* CsRe(PO4)2 (P-3, no. 147): r2SCAN G-modulus 25 GPa, elastic modulus (E) 59 GPa
* Ag2CdGeS4 (Pmn21): a learned potential, on slabs that it relaxed and DFT didn't area-weighted surface energy of the Wulff shape (MLIP-relaxed slabs, no DFT relaxation) 0.44 J m-2, surface area share of the dominant form in the equilibrium morphology (slabs relaxed by ML potential, not DFT) 34 %, flatness of the Wulff polyhedron based on surface slabs relaxed only with a machine-learned force field 1.461, elongation of the equilibrium crystal shape from slabs relaxed with a machine-learned potential rather than DFT 1.46, ECS sphericity from MLFF-relaxed slabs without DFT relaxation 0.86